{"formula": "Al2InGaPSb3", "sg": "Amm2", "xc": "DFT (r2SCAN)", "volume [Å^3/atom]": 28.3}
{"formula": "Ni3InSi2", "sg": "P6/mmm", "xc": "AM05", "volume [Å^3/atom]": 13.6}
{"formula": "ZrHfAg", "sg": "P4/nmm", "xc": "DFT (r2SCAN)", "volume [Å^3/atom]": 20.9}
{"formula": "ScNiAl", "sg": "P6_3/mmc", "xc": "DFT (PBEsol)", "volume [Å^3/atom]": 15.5}
{"formula": "GdYO2F2", "sg": "C2/m", "xc": "DFT (PBEsol)", "volume [Å^3/atom]": 13.2}
{"formula": "KRbH2F4", "sg": "I422", "case": "at 2 GPa", "xc": "hybrid DFT (HSE06)", "volume [Å^3/atom]": 14.0}
{"formula": "AlBP2", "sg": "P3m1", "case": "at 2.5 GPa", "xc": "SevenNet-l3i5 (machine-learned potential)", "volume [Å^3/atom]": 15.4}
{"formula": "NbRuCu", "sg": "P6_3/mmc", "xc": "HISS+SOC", "volume [Å^3/atom]": 14.1}